{"compound": "AlSiO3(OH)", "space_group": "P21/c", "method": "r²SCAN", "strongest IR peak position [1/cm]": 2962, "intensity of the strongest infrared line [km/mol]": 1527, "summed IR intensity ΣI_IR [km/mol]": 7725, "frequency of the highest polar LO mode [1/cm]": 3045}